Calculated properties

When HfGaGe (Cmcm) is calculated with r²SCAN, the computed E_g is 0.00 eV.
When Ga₄Se (I4/m) is calculated with Meep, on r²SCAN+rVV10, the wire-grid extinction ratio (ER) at λ = 193 nm is 6.7 dB and the TM transmittance of the wire-grid polarizer at 193 nm is 27 %.
When YMoN₂ (P1̄) is calculated with r²SCAN, without spin-orbit coupling, averaged at 300 K, over all directions, the mean hole effective mass m_h* is 0.93 mₑ.
When TeI₃Cl(120) surface (Pmn2₁) is calculated with r²SCAN+rVV10, the specific surface energy is 0.11 J m⁻².
When GaSI (I4₁/a) is calculated with r²SCAN+rVV10, the atomic volume is 30.6 Å³/atom.
When Zr₂NiAs(111) surface (P2₁/m) (nonmagnetic calculation) is calculated with r²SCAN+rVV10, the specific surface energy is 1.82 J m⁻².
When Y₃GeO₇ (C222₁) is calculated with r²SCAN, the mass density is 5.41 g/cm3, the formation energy ΔE_cp relative to the most competing phases is 92 meV/atom and the cohesive energy is 6.38 eV per atom.
We ran phonons alone in PBEsol, at 300 K on Sc₃Zr₂N₄ (C2/m) and found that its 300 K mean free path of conduction electrons is 7.1 nm.